A C atom (in a molecule with no bond to the surface; bonded to 3 H and C; one of 3 alike) of intact adsorbed GaEt3 on amorphous SiO2 with 4.1 Si-CH3 per nm² (coverage 0.69 per nm²) was studied in r²SCAN ΔSCF on r²SCAN+rVV10 geometries (remark: its lab check passed, but had no case like this; one small patch, and a learned potential made the glass), where its BE(C 1s) relative to E_vac of the surface prior to adsorption (single-line experimental calibration) equals 289.14 eV.
P21/c-phase ZrO₂ with 12.5% of the cation sites taken by Ta and 6.25% of the anion sites taken by N (fully relaxed Zr₂₈Ta₄O₆₀N₄ supercell, one special quasi-random structure) was studied in r²SCAN+rVV10 (remark: not checked against measurements), where its E − E_Pca2_1 equals -46.2 meV per formula unit.